Simulation summary

Formula, Space group, System, Theory, Remark, Result
α-quartz SiO2(0001) slab at a geminal hydroxyl coverage of 9.7 OH/nm², -, "etch step (*O)SiF3 + ClF3(g) → *OClF2 + SiF4(g) (ClF3 breaking the last Si-O back bond; once the site has reacted with 1 HF), simulation box with 1.44 nm² in-plane area", HSE06-D3(BJ)//r2SCAN+rVV10, -, "theoretical energy gap E_g of the thin slab with its surface states prior to the reaction 7.45 eV; pre-reaction highest occupied energy level of the slab with respect to vacuum -9.12 eV; E_LUMO (slab, before reaction, vs. vacuum) -1.67 eV; theoretical post-step slab gap (thin slab, incl. surface states, free of gaseous products) 4.69 eV; E_HOMO of the reacted slab (E_vac = 0, any gas product removed) -9.27 eV; vacuum-aligned lowest unoccupied level of the product slab, free of gaseous products -4.57 eV"
HfO2, Pca21, "Sr on Hf's site next to Sr on Hf's site, charge -1, spin 1/2, about C1 symmetry, nucleus: Hf with 7 O at 2.01 to 2.29 Å, 2.09 Å from the atom with the most spin", r2SCAN on HSE06 geometries, the electron may be partly the host's own; the isotropic part lacks core polarization, isotropic component of the ¹⁷⁷Hf hyperfine tensor -21.6 MHz; axial part (A∥ − A_iso)/2 of the ¹⁷⁷Hf hyperfine tensor -0.82 MHz